Calculated properties

compound	symmetry	method	remark	result
cubic AgBC4N4	P-43m	r²SCAN	-	distance to the next valence band 0.00 eV
trigonal La2YP3	P-3m1	r2SCAN+rVV10	-	reflectance (450 nm) 32 %; reflectance (550 nm) 32 %; reflectance (633 nm) 35 %; reflectance (650 nm) 35 %
monoclinic AuGaS2	Cc	r²SCAN	-	mean Bader basin volume (Au) 24.3 Å³; mean Bader basin volume (Ga) 12.3 Å³; mean Bader basin volume (S) 25.6 Å³
orthorhombic Ag3SF6	Cmc21	r2SCAN+rVV10	-	wavelength (dip in reflectance) 390 nm; reflectance (dip in reflectance) 11 %
monoclinic MoNiRu	P21/m	r²SCAN	metallic, and in good metals electrons carry most of the heat	bulk over shear modulus 2.56; longitudinal sound speed 6.29 km/s; transverse sound speed 3.19 km/s; mean sound speed 3.57 km/s; Debye temperature 450 K; minimum lattice thermal conductivity 1.3 W/(m K)
rhombohedral LaYPTe	R3m	r2SCAN+rVV10	-	interband ε2 (0.5 eV) 0.00; interband ε2 (0.75 eV) 0.02; interband ε2 (1 eV) 1.6; interband ε2 (1.25 eV) 5.5; interband ε2 (1.5 eV) 11; interband ε2 (2 eV) 6.3
triclinic NiCr2V3(PO4)6	P1	r2SCAN+U	-	calculated least direct gap 0.52 eV
orthorhombic Na2PbZnF8	Cmmm	r²SCAN	-	electron density of states mass 1.1 m_e; effective density of conduction states at 300 K 2.7e+19 per cm³; distance to the next conduction band 4.34 eV; hole mass 5.9 m_e; hole density of states mass 13 m_e; effective density of valence states at 300 K 1.2e+21 per cm³
monoclinic Ca6Sb2PS	P21/c	HSE	-	calculated band gap 0.00 eV
monoclinic C9H14O5	P21	r2SCAN+rVV10	-	gap slope with pressure -54.2 meV/GPa; calculated gap slope with log volume 0.63 eV; calculated least direct gap slope with log volume 0.36 eV; hydrostatic bulk modulus 11.7 GPa
monoclinic K3LaSm2S6	C2/m	r2SCAN+rVV10	-	volume 27.3 Å³/atom
trigonal CdPtUO6	P-31c	r²SCAN	-	field gradient Vzz (Cd) -1.76 ×10²¹ V/m²; field gradient's asymmetry (Cd) 0.00; field gradient Vzz (U) 31.5 ×10²¹ V/m²; field gradient's asymmetry (U) 0.00; field gradient Vzz (O) 11.2 ×10²¹ V/m²; field gradient's asymmetry (O) 0.50
triclinic C16H13NO	P-1	r2SCAN+rVV10	-	nearest neighbours (H–N) 1.03 Å; nearest neighbours (C–H) 1.08 Å; nearest neighbours (C–O) 1.24 Å; nearest neighbours (C–C) 1.36 Å
tetragonal Nb5W4Rh	P4/mmm	r²SCAN	metallic, and in good metals electrons carry most of the heat	bulk over shear modulus 3.32; longitudinal sound speed 5.10 km/s; transverse sound speed 2.37 km/s; mean sound speed 2.66 km/s; Debye temperature 310 K; minimum lattice thermal conductivity 0.84 W/(m K)
tetragonal LaCuTe2	P-421m	r2SCAN+rVV10 shifted to the HSE06 gap	-	refractive index at long wavelengths 2.96; electronic permittivity 8.74; refractive index at 589 nm 3.69; birefringence at long wavelengths 0.194; birefringence at 589 nm 0.323; onset of direct absorption at 1 per μm 2.00 eV
monoclinic MgNiAl3	P21/m	r²SCAN	-	colour CIELAB (L*) 84; colour CIELAB (a*) 1; colour CIELAB (b*) -1; colour CIELAB (C*) 2
monoclinic Cu2Au7Ga2	C2/m	r²SCAN	-	interband ε2 (3 eV) 8.7; interband ε2 (5 eV) 5.6
orthorhombic LaIrAl	Pnma	r²SCAN	-	electrons per atom (filled shells, Al 3p) 1.9; band centre from the Fermi level (filled shells, Al 3p) -3.08 eV
monoclinic Nb2RhS6	C2/m	r2SCAN+rVV10	-	colour CIELAB (L*) 66; colour CIELAB (a*) 1; colour CIELAB (b*) 1; colour CIELAB (C*) 2
tetragonal Ba2RhO4	I41/acd	r²SCAN	-	plasma frequency 2.09 eV; rms Fermi velocity 2.68 ×10⁵ m/s; resistivity times mean free path 32.5 ×10⁻¹⁶ Ω m²; lowest plasma frequency 0.27 eV; highest plasma frequency 2.55 eV; resistivity times mean free path along best axis 21.8 ×10⁻¹⁶ Ω m²
rhombohedral MgZr3Co4	R-3m	r²SCAN	-	magnetisation 0.22 T; spin polarisation at Fermi level 49 %
orthorhombic Mn3Fe	Immm	r²SCAN	-	elastic constant (C11) 120 GPa; elastic constant (C12) 64.9 GPa; elastic constant (C13) 74.6 GPa; elastic constant (C22) 161 GPa; elastic constant (C23) 28.1 GPa; elastic constant (C33) 214 GPa
tetragonal Ba2Zn4InAl3	P-4m2	r²SCAN	-	reflectance (450 nm) 56 %; reflectance (550 nm) 54 %; reflectance (633 nm) 55 %; reflectance (650 nm) 54 %
monoclinic CeBrCl2	P21/m	r2SCAN+U	-	other spins edge below the valence band top 0.91 eV; other spins edge above the conduction band bottom 0.88 eV
H5IO6	P21/c	r2SCAN+rVV10	-	hole mass (along [101]) 9.5 m_e; hole mass (along b) 13 m_e; hole mass (at 7° from [10−1]) 23 m_e
rhombohedral C12H18S6	R-3	r2SCAN+rVV10	-	electrons per atom (filled shells, C 2p) 3.1; electrons per atom (filled shells, H 1s) 0.7; band centre from the valence band top (filled shells, H 1s) -5.74 eV; electrons per atom (filled shells, S 3p) 4.3; band centre from the valence band top (filled shells, S 3p) -2.54 eV
tetragonal NaPuMoO4(SeO4)	I-4	r²SCAN	-	sizes of spin moments (with spin-orbit coupling, Pu) 4.27 μB; net spin moment (with spin-orbit coupling) 4.87 μB per formula unit
telluronevskite (Bi3TeSe2)	P-3m1	r2SCAN+rVV10	-	bulk modulus 36 GPa
La4Ti3O8S4	C2	r2SCAN shifted to the HSE06 gap	-	refractive index at 589 nm (at 7° from c) 2.46; refractive index at 589 nm (along b) 2.55; refractive index at 589 nm (nearly perpendicular to the bc plane) 2.62
trigonal SrSiTeO6	P312	r2SCAN + SOC	-	valence spin splitting 3 meV; conduction spin splitting 0.00 meV
RuPt7	Fm-3m	r²SCAN	-	calculated band gap with spin-orbit coupling 0.00 eV
orthorhombic BaAg5Al7	Imm2	r²SCAN	-	shear modulus 47.9 GPa; Young's modulus 120 GPa; Poisson ratio 0.25; density 5.92 g/cm³; hydrostatic bulk modulus 78.4 GPa; universal anisotropy index 0.22